| Compound | Symmetry | Method | Bulk modulus [GPa] |
|---|---|---|---|
| La2GeS | I41/amd | r²SCAN | 66 |